Mg2LaSc3Zr2O2 in No. 69 by DFT (r2SCAN) -> mean distance from La to its 2 nearest neighbours 2.597 Å